DFT results

When LiTaRuSi (F-43m, #216) is calculated with GGA-PBEsol, the static relative permittivity is 36.0.
We ran DSH on RbCdTlCl6 (P312) (on the lattice of CsCdTlCl6) and found that its theoretical lowest direct bandgap is 5.848 eV.
When Zr$_2$AuZn (Cmmm, #65) is calculated with rev-vdW-DF2, the density of states within about 0.2 eV of the Fermi energy is 0.884 states/eV per atom and the average v$_F$ is 4.620 10⁵ m/s.
We ran BEEF-vdW on Zn$_4$InGaO$_7$ (P6$_3$/mmc, #194) (under biaxial strain of +2.4% in the (0001) plane) and found that its atomic volume is 12.8 Å³/atom.
We ran GGA-PBEsol on ordered Cd$_{0.5}$Hg$_{0.5}$Te (Pmn2$_1$, #31) (remark: without LO-TO splitting) and found that its ω$_{max}$(Γ) is 149 cm⁻¹.
We ran PET-OMAD-S (machine-learned potential) on AlHF$_2$ (C2/c, #15) and found that its Hill-averaged shear modulus G$_H$ is 55.34 GPa, its isotropic Young's modulus in the Voigt–Reuss–Hill (VRH) scheme is 121.5 GPa, its highest phonon frequency at q = 0 for the cell used in the calculation is 1916 cm⁻¹, its AlH$_3$–AlF$_3$ mixing energy (R-3c endmembers as reference) is 27.25 meV per atom, its Poisson's ratio ν$_H$ in the Hill approximation is 0.098 and its longitudinal sound speed in the polycrystalline material is 6.945 km/s.
We ran r²SCAN on K$_6$Hg$_3$O (C2/m, #12) (remark: without LO-TO splitting) and found that its ω$_{max}$(Γ) is 285 cm⁻¹.
When HfZrS4 (P-3m1) (1 + 1 superlattice) is calculated with LC-ωPBE, the theoretical VBM–CBM gap is 6.42 eV.
We ran rVV10 on VSnS$_3$Se (P3m1, #156) (at the lattice parameters of VPtS$_3$Se) and found that its wavenumber of the lowest-lying optical phonon at the Brillouin zone centre (negative if imaginary) is 44.77 cm⁻¹.
When KLuRuH6 (F-43m) is calculated with r2SCAN+D3(BJ)-ATM (remark: doubtful), the orientationally averaged effective hole mass (harmonic average) is 7.955 m₀.
We ran PBEsol+D3(BJ)+SOC on KLi$_2$P (R3m, #160) (remark: doubtful: it includes the strain energy of another functional's geometry) and found that its ΔH$_f$ is -0.54 eV/atom.
We ran r²SCAN on TiSn$_3$C$_4$ (R3m, #160) and found that its orientationally averaged effective hole mass (harmonic average) is 0.452 m₀.
We ran GGA-PBEsol on TaRu$_2$Si (P4/mmm, #123) and found that its density of states within about 0.2 eV of the Fermi energy is 0.619 states/eV per atom, its average v$_F$ is 4.714 10⁵ m/s, its Hill-averaged shear modulus G$_H$ is 112.5 GPa, its isotropic Young's modulus in the Voigt–Reuss–Hill (VRH) scheme is 297.7 GPa, its single-crystal elastic constant C11 is 449.8 GPa and its single-crystal elastic constant C12 is 172.7 GPa.
We ran r²SCAN on ordered In$_{0.6}$Ga$_{0.4}$P$_{0.4}$Sb$_{0.6}$ (R3m, #160) and found that its atomic volume is 28.9 Å³/atom.
We ran DFT-LDA on ScTaN$_2$O (Pmc2$_1$, #26) (at the lattice parameters of YTaN$_2$O) and found that its theoretical VBM–CBM gap is 1.15 eV.
We ran r²SCAN on Na2GeBr4 (Cmmm) and found that its wavenumber of the lowest-lying optical phonon at the Brillouin zone centre (negative if imaginary) is -59.38 cm⁻¹, its average high-frequency dielectric constant is 3.543 and its n$_∞$ (orientational average) is 1.882.
When In4GaP5 (Imm2) is calculated with vdW-DF3-opt2 (remark: doubtful: it includes the strain energy of another functional's geometry), the ΔH$_f$ is -0.22 eV/atom.
When CaPdZn (Imma, #74) is calculated with optPBE-vdW, the density of states within about 0.2 eV of the Fermi energy is 0.543 states/eV per atom.
When BaCa3H4N4 (I4mm) is calculated with r²SCAN (remark: doubtful: the cell and its end members may not have kept one structure), the BaHN–CaHN mixing energy (I4mm endmembers as reference) is 55.83 meV per atom.
When caesium calcium iodide (CsCaI$_3$) (Cmcm, #63) is calculated with RS-DDH, the theoretical VBM–CBM gap is 5.70 eV.
We ran PET-OMAD-S (machine-learned potential) on Sn5SSe2Te2 (R3m) (on the lattice of Ge5SSe2Te2) and found that its wavenumber of the lowest-lying optical phonon at the Brillouin zone centre (negative if imaginary) is 56.20 cm⁻¹.
Experiment gives BeS (F-43m) a = 4.86 Å (sphalerite, powder) and a density of 2.37 g/cm³ (cubic, theoretical density). We ran HSE on zinc-blende beryllium monosulfide and found that its a is 4.853 Å, its mass per unit volume is 2.387 g/cm^3, its average nearest-neighbor distance is 2.101 Å, its minimum first-shell coordination distance d$_{min}$ of S is 2.101 Å and its distance from sulfur to the furthest atom in its first coordination sphere is 2.101 Å.
When ordered AlTe$_{0.5}$Se$_{0.5}$At (P-1, #2) is calculated with PET-MAD-S 1.6+D3(BJ) (machine-learned potential), the compression modulus is 16 GPa.
When pyrochlore lutetium dititanate (uniaxial strain ε = -0.5% along [001]) is calculated with PET-OMAD-S+D3(BJ) (machine-learned potential), the E$_{strain}$ is 0.273 meV per atom and the uniaxial stress (+ tensile, − compressive) is -1.583 GPa.